{"compound": "wurtzite ZnO", "space_group": "P63mc, hexagonal", "system": "vacancy on the O sublattice neighboring Na at the Zn position (VO–NaZn), net spin 0 μB at charge +1 and 1 μB at charge 0", "method": "DD-r2SCAN + one-dimensional multiphonon theory with HSE06 coupling", "remark": "one charge is never the lowest (negative U); such values missed their lab check badly, and real capture can be far faster", "direct non-radiative multiphonon capture cross-section for holes at 300 K, defect initially in charge state 0 [cm²]": 2.9e-22}
{"compound": "w-AlN", "system": "Re at the Al position (ReAl), net spin 1 μB at charge -1 and 0 μB at charge -2, in a metastable form at charge -1", "method": "DD-r2SCAN + one-dimensional multiphonon theory with HSE06 coupling", "remark": "a lower electronic state was found; such values missed their lab check badly, and real capture can be far faster", "direct multiphonon electron capture cross-section at 300 K, charge state -1 [cm²]": 6.2e-17}
{"compound": "diamond cubic Si", "system": "O at an interstitial site neighboring F at an interstitial site (O_i–F_i), net spin 1 μB at charge 0 and 0 μB at charge -1, in a metastable form at charge 0", "method": "DD-r2SCAN + one-dimensional multiphonon theory with HSE06 coupling", "remark": "one charge is never the lowest (negative U); such values missed their lab check badly, and real capture can be far faster", "direct multiphonon electron capture cross-section at 300 K, charge state 0 [cm²]": 3.4e-16}
{"compound": "alpha-Al2O3", "space_group": "R-3c", "system": "Mg on Al's site next to interstitial H, net spin 2 μB at charge +2 and 1 μB at charge +1", "method": "r2SCAN + one-dimensional multiphonon theory with HSE06 coupling", "remark": "it has rearranged away from the named sites; one charge is never the lowest (negative U); one charge would lose its carrier to a band; such values missed their lab check badly, and real capture can be far faster", "direct non-radiative multiphonon capture cross-section for holes at 300 K, defect initially in charge state +1 [cm²]": 6.1e-22}
{"compound": "4H-SiC", "space_group": "P63mc", "system": "Si on C's site next to interstitial F, on the quasi-cubic site of C, net spin 1 μB at charge +2 and 0 μB at charge +1, in a metastable form at charge +1", "method": "DD-r2SCAN + one-dimensional multiphonon theory with HSE06 coupling", "remark": "one charge is never the lowest (negative U); the carrier changes its orbital on the way; from an extrapolated curve; such values missed their lab check badly, and real capture can be far faster", "direct non-radiative multiphonon capture cross-section for holes at 300 K, defect initially in charge state +1 [cm²]": 1.1e-17}
{"compound": "wurtzite GaN", "system": "vacancy on the N sublattice neighboring Mg at the Ga position (VN–MgGa), net spin 1 μB at charge +1 and 0 μB at charge 0", "method": "r2SCAN + one-dimensional multiphonon theory with HSE06 coupling", "remark": "one charge is never the lowest (negative U); other routes probably dominate; such values missed their lab check badly, and real capture can be far faster", "direct multiphonon electron capture cross-section at 300 K, charge state +1 [cm²]": 9e-18}